According to TASK, a neutral Ba_i center in BaGd2O4 (Fd-3m, cubic) (calculated in a cell of 28 atoms) (remark: doubtful) has a net μ_spin per cell of 57.78 Bohr magnetons and a maximum local spin moment of 6.814 Bohr magnetons.
At the DFT (LDA) level, the (110) surface of IrCo4Al5 (P4/mmm) (8.1 Å film) (remark: doubtful: it includes the strain energy of another functional's geometry) shows a surface energy of 2.6 J/m^2.
According to DFT (r2SCAN), Pt5Rh2 (0 0 1) (C2/m, monoclinic) (12.2 Å thin film) has a density of states within about 0.2 eV of the Fermi energy of 1.770 states/eV per atom.
According to DFT (r2SCAN), a neutral V_Al center in Al3CoTa2 (P63/mmc, hexagonal) (calculated in a cell of 36 atoms) has a mean radial shift ⟨Δr⟩ of the defect's first neighbours (negative if inward) of -0.118 Å and a max. displacement of host atoms of 0.179 Å.
At the DFT-PBEsol level, K2Na2O4Th (0 0 1) (C2/m, monoclinic) (21.3 Å thin film) shows an ionization energy of 2.7 eV.
At the DFT-PBEsol level, As2Ba4O (1 0 0) (I4mm, tetragonal) (10.1 Å thin film) shows a surface energy of 0.5 J/m^2.
At the DFT (r2SCAN) level, an Au_Ni center in Ga4NiPd3 (R3, rhombohedral) (1-in-4 replacement) shows a cell length a of 6.903 Å, a c-axis lattice parameter of 8.388 Å, a mean dopant–neighbour distance over the 13 closest atoms of 2.846 Å and a ΔV/V (per-atom volumes) of 1.792 %.
According to DFT (r2SCAN), Au4Ba3Sr (Im-3m, cubic) has a density of states within about 0.4 eV of the Fermi energy of 0.720 states/eV per atom.